{"compound": "lead iron tantalate", "space_group": "I4/m, #87", "method": "PBEsol+DMFT", "remark": "not the ground state", "largest lasting moment of a d shell in the paramagnet [μB]": 4.699, "largest instantaneous moment of a d shell [μB]": 4.727}